Computed values

According to ωB97X-D3(BJ), gaseous Ta(NMe2)2 (name: bis(dimethylamido)tantalum) has a Hirshfeld charge on the Ta atom of 0.17 e, a Hirshfeld charge on each dimethylamido ligand of -0.09 e, a Hirshfeld spin population on the Ta atom of 0.97 and a Hirshfeld spin population on each dimethylamido ligand of 0.01.
At the ωB97X-D3(BJ) level, gaseous TaCl2(OH) (name: dichloro(hydroxo)tantalum) (remark: a ground state's spin is unsure) shows a Hirshfeld charge on the Ta atom of 0.40 e, a Hirshfeld charge on each Cl atom of -0.15 e and a Hirshfeld charge on the hydroxo ligand of -0.09 e.
At the ωB97X-D3(BJ) level, gaseous TaI2⁻ (triplet, anion of: tantalum diiodide) (remark: a ground state's spin is unsure) shows a Hirshfeld charge on the Ta atom of -0.29 e, a Hirshfeld charge on each I atom of -0.36 e, a Hirshfeld spin population on the Ta atom of 1.90 and a Hirshfeld spin population on each I atom of 0.05.
At the ωB97X-D3(BJ) level, gaseous Ta(SH)2⁻ (triplet, anion of: bis(sulfanyl)tantalum) (remark: a ground state's spin is unsure) shows a Hirshfeld charge on the Ta atom of -0.32 e, a Hirshfeld charge on each sulfanyl ligand of -0.34 e, a Hirshfeld spin population on the Ta atom of 1.95 and a Hirshfeld spin population on each sulfanyl ligand of 0.03.
According to ωB97X-D3(BJ), gaseous Ta(OH)3 (name: trihydroxotantalum) has a Hirshfeld charge on the Ta atom of 0.42 e and a Hirshfeld charge on each hydroxo ligand of -0.14 e.
According to ωB97X-D3(BJ), gaseous Ta(NtBu)H3⁺ (doublet, rearranged, cation of: (tert-butylimido)trihydridotantalum) has a Hirshfeld charge on the Ta atom of 0.92 e and a Hirshfeld spin population on the Ta atom of 0.97.
At the ωB97X-D3(BJ) level, gaseous TaF4Cl (name: chlorotetrafluorotantalum) shows a Hirshfeld charge on the Ta atom of 0.93 e, a least positive Hirshfeld charge on one F atom of -0.23 e, a most positive Hirshfeld charge on one F atom of -0.19 e and a Hirshfeld charge on the Cl atom of -0.09 e.
According to ωB97X-D3(BJ), gaseous TaEt⁻ (quartet, anion of: ethyltantalum) has a Hirshfeld charge on the Ta atom of -0.57 e, a Hirshfeld charge on the ethyl ligand of -0.43 e, a Hirshfeld spin population on the Ta atom of 2.90 and a Hirshfeld spin population on the ethyl ligand of 0.10.
According to ωB97X-D3(BJ), gaseous TaH3⁻ (quartet, anion of: tantalum trihydride) has a Hirshfeld charge on the Ta atom of -0.25 e, a Hirshfeld charge on each H atom of -0.25 e, a Hirshfeld spin population on the Ta atom of 2.85 and a Hirshfeld spin population on each H atom of 0.05.
According to ωB97X-D3(BJ), gaseous TaCl3(OEt)⁻ (singlet, anion of: trichloro(ethoxo)tantalum) has a Hirshfeld charge on the Ta atom of 0.20 e, a least positive Hirshfeld charge on one Cl atom of -0.33 e, a most positive Hirshfeld charge on one Cl atom of -0.31 e and a Hirshfeld charge on the ethoxo ligand of -0.26 e.
According to ωB97X-D3(BJ), gaseous TaI2 (name: tantalum diiodide) (remark: a ground state's spin is unsure) has a Hirshfeld charge on the Ta atom of 0.24 e, a Hirshfeld charge on each I atom of -0.12 e, a Hirshfeld spin population on the Ta atom of 2.94 and a Hirshfeld spin population on each I atom of 0.03.
According to ωB97X-D3(BJ), gaseous TaF5(NHMe2)⁻ (doublet, anion of: (dimethylamine)pentafluorotantalum) has a Hirshfeld charge on the Ta atom of 0.54 e, a least positive Hirshfeld charge on one F atom of -0.36 e, a most positive Hirshfeld charge on one F atom of -0.29 e, a Hirshfeld charge on the dimethylamine ligand of 0.12 e, a Hirshfeld spin population on the Ta atom of 0.79 and a lowest Hirshfeld spin population on one F atom of 0.00.
At the ωB97X-D3(BJ) level, gaseous TaH2 (name: tantalum dihydride) (remark: a ground state's spin is unsure) shows a Hirshfeld charge on the Ta atom of 0.34 e, a Hirshfeld charge on each H atom of -0.16 e, a Hirshfeld spin population on the Ta atom of 2.94 and a Hirshfeld spin population on each H atom of 0.02.
According to ωB97X-D3(BJ), gaseous TaCl2(NH2) (name: amidodichlorotantalum) (remark: a ground state's spin is unsure) has a Hirshfeld charge on the Ta atom of 0.41 e, a Hirshfeld charge on each Cl atom of -0.17 e and a Hirshfeld charge on the amido ligand of -0.07 e.
At the ωB97X-D3(BJ) level, gaseous Ta(SH) (name: (sulfanyl)tantalum) (remark: a ground state's spin is unsure) shows a Hirshfeld charge on the Ta atom of 0.13 e, a Hirshfeld charge on the sulfanyl ligand of -0.13 e, a Hirshfeld spin population on the Ta atom of 1.92 and a Hirshfeld spin population on the sulfanyl ligand of 0.08.
According to ωB97X-D3(BJ), gaseous TaCl(OEt)⁻ (triplet, anion of: chloro(ethoxo)tantalum) (remark: a ground state's spin is unsure) has a Hirshfeld charge on the Ta atom of -0.32 e, a Hirshfeld charge on the Cl atom of -0.37 e, a Hirshfeld charge on the ethoxo ligand of -0.31 e, a Hirshfeld spin population on the Ta atom of 1.99, a Hirshfeld spin population on the Cl atom of 0.01 and a Hirshfeld spin population on the ethoxo ligand of 0.00.